Calculated properties

Formula & Space group & System & Theory & Remark & Result \\
\hline
cubic iridium (Ir) & Fm$\bar{3}$m & (111) cleavage through a layer of substitutional Pt on Ir sites, Pt coverage 3.91 atoms nm⁻² or 1 per 4 primitive 1×1 cells, no net cell charge, cleavage through a 2.22 Å interlayer gap & RPBE on rescaled r2SCAN geometries & not checked against measurements & change in work of separation per Pt solute atom vs. the undoped crystal, without surface relaxation -0.52 eV; σ$_{max}$ of the rigid traction–separation curve (estimated at the r²SCAN peak position) 34.5 GPa; relative change in maximum cleavage stress with respect to the pristine crystal, estimated at the separation where the r²SCAN traction peaks -7.5 % \\
cleavage of the Si–Si bond in the Si cluster model SiH$_2$(SiH$_3$)-SiH$_3$ by aqueous F⁻ & - & associative attack at 1 molar etchant, with 6 more water molecules included explicitly & ωB97M-V/C-PCM//B3LYP-D4 & this method missed its lab check & Gibbs energy change ΔG for forming the prereaction complex from the separated reactants at 25 °C 30.5 kJ/mol; Gibbs energy of activation Δ‡G for TS1 measured from the isolated reactants (formation of the Si-F bond, 25 °C) 65.7 kJ/mol; relative free energy ΔG of the adduct IM1 at 25 °C (separated reactants taken as zero) 53.9 kJ/mol; free energy of intermediate 2, with the bond cleaved and a new group on the centre, relative to the isolated reactants at 25 °C 85.8 kJ/mol; INT3 free energy at 25 °C referenced to infinitely separated reactants (after bond scission, with a new group on the reaction center) 80.3 kJ/mol; G(TS4) − G(separated reactants) at 25 °C (TS4 involving 2 H transfers) 97.1 kJ/mol \\
CH$_3$CH$_2$OH* → CH$_2$CH$_2$OH* + H* on Ru(0001) precovered with 2.9 CH$_2$CHCH$_2$/nm² & - & slab area 1.02 × 10⁻¹⁴ cm² per cell & r2SCAN+rVV10//rev-vdW-DF2 & the same calculation in rev-vdW-DF2 missed its lab check on clean surfaces' barriers; any barrier to entering the layer is left out & energy of the activated complex relative to the reactant in the gas phase 0.02 eV \\
monoclinic P21/c ZrO$_2$ co-doped with Zn (6.25%) and W (6.25%) on the cation sublattice & - & fully relaxed, single Zr$_{28}$Zn$_2$W$_2$O$_{64}$ SQS & HSE06 on r2SCAN+rVV10 geometries & not checked against measurements & total energy relative to the ferroelectric orthorhombic phase (Pca21) -54.7 meV per formula unit \\
the reaction BHCl* → BH* + Cl* on Rh(100) & - & - & optB88-vdW//rev-vdW-DF2 & not checked against measurements & ΔE of reaction with adsorbates at infinite separation -1.12 eV \\
non-crystalline In–Ga–Zn oxide with [In]:[Ga]:[Zn] = 1:2:1 & - & O atom (bonded to 1 In, 2 Ga and 1 Zn; 3.22 Å from the defect) at an O vacancy holding two H (charge 0; as two H on metals; the missing O was bonded to 2 Ga and 1 Zn; nearest metals Ga at 1.7 Å, Zn at 2.6 Å, Ga at 2.6 Å, Ga at 3.1 Å and Ga at 3.1 Å) & HSE06 on r2SCAN geometries & such values missed their lab check; a learned potential made the glass; includes a lasting rearrangement of the glass; the sign means little, as η is near 1 & ¹⁷O quadrupolar coupling constant C_Q 1.02 MHz \\
cubic Ga$_7$AlAs$_8$ & F$\bar{4}$3m & Ni dopant on an Al site, chemically ordered alloy & r2SCAN with HSE06 band edges & a charge may not be stable; this method missed its lab check & lowest stable defect charge state -2 e \\
AlH(CH3) adsorbed on Al-terminated γ-TiAl(110) precovered with 3.7 CH3CH(CH3)O per nm² & - & slab area 1.37 × 10⁻¹⁴ cm² per cell & rev-vdW-DF2 & the layer rearranges into a higher form than its reference, and a lower one may exist; the search may have missed a lower arrangement of the layer & minimum Al-Al bond length between adsorbate and surface 2.66 Å; d(Al_ads–Ti_surf), shortest 2.77 Å; d(H_ads–Ti_surf), shortest 1.87 Å; adsorbate Al–C bond length 1.99 Å; adsorbate C–H bond length 1.10 Å; adsorbate Al–H bond length 1.87 Å \\
Ti(CH$_2$) surface species on C54-TiSi$_2$(131) with Si and Ti in the outermost layer (axis lengths a < b < c) & - & - & rev-vdW-DF2 & - & d(Ti_ads–Si_surf), shortest 2.39 Å; minimum Ti-Ti bond length between adsorbate and surface 2.73 Å; d(C_ads–Si_surf), shortest 1.93 Å; d(C_ads–Ti_surf), shortest 2.36 Å; adsorbate Ti–C bond length 2.29 Å; longest carbon-hydrogen bond length in the adsorbate 1.14 Å \\
interstitial O near the interface of amorphous Al2O3 on amorphous InGa3Zn2O8 & - & 0.8 Å into the amorphous InGa3Zn2O8 from interface 1, bonded to 1 O + 1 Zn at charge +1, bonded to 1 Al + 1 Ga + 1 Zn at charge -2 & r2SCAN & one site in one model; the glass itself may hold the carrier; the same calculation in HSE06 missed its lab check & +1/0 trap level above the valence band edge of amorphous InGa$_3$Zn$_2$O$_8$ 0.71 eV \\
wurtzite AlN with substitutional Si (8.33% of cations) and substitutional C (8.33% of anions) & - & zero external stress, single Al$_{44}$Si$_4$C$_4$N$_{44}$ SQS cell, concerted ferroelectric switching via layered hexagonal geometry & PBEsol & the same calculation in r2SCAN+rVV10 missed its lab check; real films switch at far lower fields & intrinsic coercive field from the maximum slope of the switching path, forward 27.3 MV/cm; backward-switching intrinsic E$_c$, from the steepest gradient of the energy–polarization path 27.5 MV/cm \\
gas-phase reaction MoO2(acac)2 + C6H5OH → MoO2(OC6H5)(acac) + Hacac & - & second reactant: a molecular model of a phenolic hydroxyl; surface modeled: an oxidised carbon mask, or a resist; Hacac: acetylacetone (enol), acac: acetylacetonate & r2SCAN-D4 on a saddle from the learned potential OrbMol-v2 & not checked against measurements; DFT didn't confirm this saddle & E$_{el}$(TS) − ΣE_el(isolated reactants) for the singlet path -9.9 kJ/mol \\